Calculated properties

Compound, Space group, Case, Method, Remark, Electron affinity [eV]
monoclinic Mg2TaN3, "C2/m, #12", "(010)-oriented surface, 13.9 Å film", r²SCAN, -, 4.09
In3Ga2As5, C2, "(100) surface, 9.4 Å film", GGA-PBEsol, "doubtful: the cells may differ in a second way, such as a distortion that only some of them made, so their differences needn't come from the stated change", 4.22
tetragonal ordered Mg0.5Hg0.5Te, "I-42d, #122", "(110)-oriented surface, 6.8 Å film", HISS, -, 3.48
tetragonal Cs2NbSeCl5, "I4mm, #107", "(100)-oriented surface, 10.9 Å film", r²SCAN, -, 4.62